Compound & Symmetry & Case & Method & Remark & Result \\
\hline
ordered Sn0.125Si0.875 & P-43m & - & r2SCAN+rVV10 & - & shear modulus of elasticity 59 GPa; elastic modulus 145 GPa \\
MoKCs2Br6 & Fm-3m & - & r2SCAN+U+rVV10 with independent particles and r2SCAN+U+rVV10's gap & - & reciprocal dispersive power 20.6; high-frequency dielectric constant ε∞ in the independent-particle approximation 3.38 \\
Sr4NaGe3 & I4/mcm & start: r²SCAN & G₀W₀@r2SCAN & - & G0W0 electron lifetime at 2 eV 4.0 fs; electron IMFP at 2 eV (G0W0) 1.1 nm; hot-hole lifetime at 2 eV (G0W0) 1.3 fs; inelastic mean free path (IMFP) of 2 eV holes from G₀W₀ 0.4 nm; electron IMFP at 5 eV (G0W0) 0.4 nm \\
Sn6CsTe8(03-31) surface & P-3 & - & r2SCAN+rVV10 & - & E_surf 0.3 J m⁻² \\
Al3Ag7(310) surface & C2/m & - & r2SCAN & - & workfunction 4.5 eV \\
Ba2MgSi2O7 (barium magnesium disilicate) & P-42_1m & - & r2SCAN & - & E_form -3.2 eV/atom \\
In2SeS2 & I41md & (100) surface & r2SCAN+rVV10 & - & E_surf 0.6 J m⁻² \\
Ni5Ge3 & C2/c & - & r2SCAN & - & E_form -0.3 eV/atom \\
Ti4N & Cmmm & - & G₀W₀@r2SCAN & - & G0W0 electron lifetime at 2 eV 4.2 fs; electron IMFP at 2 eV (G0W0) 1.0 nm; electron IMFP at 5 eV (G0W0) 0.3 nm; hot-hole lifetime at 2 eV (G0W0) 2.0 fs; inelastic mean free path (IMFP) of 2 eV holes from G₀W₀ 0.59 nm \\
Pb2Au2Pd & C2/c & - & phonons alone in r2SCAN, at 300 K & - & electron MFP at 300 K from r²SCAN 5.2 nm \\
Y4Sb3Se & Cmmm & - & r2SCAN & - & density 5.83 g cm⁻³; decomposition energy (negative if stable) 5 meV per atom; cohesive energy Ec 4.90 eV/atom; total DOS at the Fermi energy 0.24 per eV per atom \\
pseudobrookite TiSc2O5 & - & - & G₀W₀@r2SCAN, before the exciton & - & calculated Eg (G0W0, no excitonic correction) 5.41 eV \\
ZnAuNa2 & C2/m & - & r2SCAN & - & bulk modulus 30 GPa \\
Fe5P4O16 & P-1 & temperature: 300 & r2SCAN+U & without scattering by spins & maximum directional κL at 300 K from the r2SCAN+U phonon Boltzmann transport equation 4.87 W/(m K); average lattice thermal conductivity of the isotopically pure crystal at 300 K (BTE, r2SCAN+U) 3.53 W/(m K); lattice thermal conductivity along the a axis at 300 K from the Boltzmann transport equation with r2SCAN+U 2.72 W/(m K); lattice thermal conductivity along the b axis at 300 K (BTE, r2SCAN+U) 3.41 W/(m K); r²SCAN+U Boltzmann transport lattice thermal conductivity κ_lat along [001] at 300 K 4.54 W/(m K) \\
orthorhombic CoMnSi(100) surface & - & - & r2SCAN & - & E_surf 2.2 J m⁻² \\
Ba3W2O9 & R-3c & temperature: 900, bands: hse06, carriers: electrons, doping: 19 & strained cells' stresses (r2SCAN) & - & P-wave modulus (AMSET input) 111 GPa \\
ScB3O6 & C2 & - & r2SCANh & - & E_form -2.9 eV/atom \\
Sn6SiO8 & P6_3mc & - & r2SCAN & - & calculated VBM–CBM gap 2.1 eV \\
ThCr2Si2-type Ni2KSe2 & - & - & r2SCAN & - & density 5.18 g cm⁻³; decomposition energy (negative if stable) 39 meV per atom; cohesive energy Ec 3.67 eV/atom; total DOS at the Fermi energy 0.55 per eV per atom \\
chalcopyrite zinc silicon arsenide & I-42d & - & AMSET without the carriers' screening of phonons (r2SCAN's bands fitted to HSE06's, with spin-orbit coupling) & - & μe (AMSET, 900 K) 113 cm² V⁻¹ s⁻¹; (S²σ)_max (n-type, T = 900 K, AMSET) 72.5 μW/(cm K²); AMSET-predicted Seebeck coefficient α at 900 K for 10¹⁹ cm⁻³ electron doping -429 uV/K; maximum n-type thermoelectric figure of merit at 900 K for an assumed κL 2.25; AMSET electron mobility along the second-best axis at 900 K 118 cm² V⁻¹ s⁻¹; electron POP scattering rate at 900 K (undoped crystal) 35.9 per ps \\
Ca2PF & R-3m & - & r2SCAN & - & calculated VBM–CBM gap 1.7 eV \\
Mg2K2O3 & P2_1/c & - & r2SCAN & - & cell volume per atom 15 Å³ per atom \\
chalcopyrite BeSiAs2 & - & temperature: 900 & r2SCAN+rVV10 & - & maximum directional lattice thermal conductivity at 900 K from the Boltzmann transport equation with r2SCAN 30.27 W/(m K); r2SCAN-BTE orientationally averaged lattice thermal conductivity at 900 K in the isotopically pure limit 29.79 W/(m K); r2SCAN BTE 4ph share of heat-carrying phonon scattering at T = 900 K 27.8 %; Λ at κ_cum/κL = 0.5 (r2SCAN phonon BTE, 900 K) 150.0 nm; κL along a at 900 K (BTE, r2SCAN) 29.48 W/(m K); κph(900 K) parallel to b from the Peierls–Boltzmann equation at the r²SCAN level 29.48 W/(m K) \\
GaAl2N3 & Cm & - & ensemble Monte Carlo (on r2SCAN's valleys corrected by HSE06) & - & (v_peak − vd(2E_peak))/v_peak for electrons 31 %; peak electron drift velocity 2.74 10⁷ cm/s; field E at which electron vd reaches 90% of v_max 230 kV/cm; longitudinal electron mobility (∥ E, Monte Carlo) 1400 cm² V⁻¹ s⁻¹; electric field at peak electron drift velocity 340 kV/cm; average energy per electron in an electric field of 300 kV/cm 0.295 eV \\